Simulation summary

According to binary-encounter-Bethe (BEB) theory on G0W0 levels//ωB97X-D3(BJ), gaseous Mo(CO)(NH3) (name: ammine(carbonyl)molybdenum) (remark: not checked against measurements) has a ⟨σ_ion v⟩ for Maxwellian electrons at kT_e = 2 eV of 3.3e-15 m³/s, a ⟨σ_ion v⟩ for Maxwellian electrons at kT_e = 3 eV of 1.3e-14 m³/s, a ⟨σ_ion v⟩ for Maxwellian electrons at kT_e = 5 eV of 4.6e-14 m³/s and a ⟨σ_ion v⟩ for Maxwellian electrons at kT_e = 10 eV of 1.5e-13 m³/s. According to LAK on r2SCAN geometries, F_O-doped rutile-type GeO2 (P42/mnm) at 2.08% O-site occupancy (1.5×10^21 cm^-3) (non-SOC calculation, ordered array of neutral impurities, host at its undoped r2SCAN lattice constants) (remark: not checked against measurements) has an EF − EC (rigid-band approximation, undoped host at the same electron concentration) of 1.263 eV and a DOS(EF) of the pristine host under equivalent rigid-band electron doping of 2.3e+21 per eV per cm³.